DFT results

MACE-MPA-0 (machine-learned potential) run on AlScCu2O4 (P-3m1, #164) finished: volume = 11.8 Å³ per atom
SevenNet-0 (machine-learned potential) run on TiCoLi2O4 (P2/m, #10) finished: volume = 9.4 Å³ per atom